Calculated properties

According to SevenNet-0 (machine-learned potential), TiLiTl2Cl6 in P-3m1 (remark: without LO-TO splitting) has a highest phonon wavenumber at q = 0 (without LO–TO splitting) of 306 cm⁻¹.

At the r2SCAN+D3(BJ) level, PbH3Cl in Cmc2_1 (1 GPa) (remark: doubtful) shows an orientationally averaged effective hole mass (harmonic average) of 1.254 m₀.

According to LAK, Ni3Tl2Se4 in Fmmm has a calculated energy gap of 0.4 eV.

At the PBEsol level, Hg2Zn2SSe3 in P3m1 (constrained to the Cd2Hg2SSe3 lattice) shows a single-crystal elastic constant C44 of 18.04 GPa, a Poisson's ratio (Voigt–Reuss–Hill average) of 0.249, a longitudinal wave speed cL in a polycrystal of 3.142 km/s, a speed of sound (shear waves, polycrystal) of 1.815 km/s and a Debye temperature ΘD from the average sound velocity of 198.2 K.